| compound | space group | system | expt. | functional | remark | computed band gap [eV] |
|---|---|---|---|---|---|---|
| HfZr4CN4 | Imm2 | (010) slab, 9.1 Å thick film | - | PBEsol | - | 0.00 |
| BaAuIn2Si | I4mm | - | - | PBEsol | - | 0.00 |
| ScInAl | P-6m2 | (11-20) surface, 7.0 Å film | - | PBEsol | - | 0.00 |
| CaCrO3 | - | film with its surfaces parallel to the (001) planes, thickness ≈ 8 Å, S substituted for the outermost O | - | HSE06 | doubtful | 0.74 |
| CaAlSiH | P3m1 | (11-20) surface, 8.2 Å film | - | LDA | - | 0.59 |
| CaZnAl | - | film with its surfaces parallel to the (100) planes, ca. 9 Å thick, in the ordered crystal's own setting, outermost Al sites occupied by In | - | HSE06 | - | 0.00 |
| HoFe2B2 | I4/mmm | - | - | optB86b-vdW+U | - | 0.00 |
| Mg3S2Se | Cc | (010) slab, 12.2 Å thick film | - | r2SCAN | - | 3.63 |
| RbLiO | Pnma | (010) slab, 8.7 Å thick film | - | EV93 | - | 0.93 |
| IrCuZnGa | - | film with its surfaces parallel to the (100) planes, thickness ≈ 10 Å, Ag substituted for the outermost Cu | - | PBEsol | - | 0.00 |
| Co2Ni2Cu | P-3m1 | - | - | r2SCAN | - | 0.00 |
| HfPt7 | Fmmm | - | - | vdW-DF2 | - | 0.00 |
| 1T-vanadium disulfide | P-3m1 | - | - | HSE06+D3(BJ) | doubtful | 0.42 |
| Ta6WMo | I4/mmm | (100) slab, 11.4 Å thick film | - | HISS | - | 0.00 |
| BaLa3 | R-3m | - | - | HISS+SOC | - | 0.00 |
| MoGaO4 | I41md | (110) slab, 6.9 Å thick film | - | HSE03 | - | 0.92 |
| Cd2Zn2S3Se | Cm | - | - | HSE06 | - | 2.34 |
| MgHf2In | P4/mmm | - | - | HSE06 | - | 0.00 |
| Zr3Pt2PdZn3 | P-62m | (10-10) slab, 18.6 Å thick film | - | SOGGA | - | 0.00 |
| Pd4Au3Sn2 | C2/m | (010) slab, 4.1 Å thick film | - | HISS | - | 0.00 |
| iron (Fe) | Fm-3m | (111) slab, 9.8 Å thick film | bulk Fe (Im-3m): band gap 0 eV (a metal, no gap) | rMS-RPBEl | - | 0.00 |
| Ag2HgSiSe3Te | Cm | (010) slab, 8.3 Å thick film | - | HISS+SOC | - | 2.38 |
| Sc3CoAl3Sn2 | P-62m | - | - | HSE06 | - | 0.00 |
| AlIn3Ga6P10 | P1 | - | - | HSE06 | - | 2.20 |